First-principles data

We ran r2SCAN+rVV10 on S/Mg(0001) (single adatom) and found that its d_min(adatom–Mg) at the saddle point of the lowest-energy hopping path is 2.38 angstrom, its Δz from the clean surface's topmost atom, at the saddle point of the hop with the lowest activation energy is 1.42 angstrom and its magnitude of the adatom's Hirshfeld magnetic moment (spin only) at the easiest hop's transition state is 0.00 Bohr magnetons.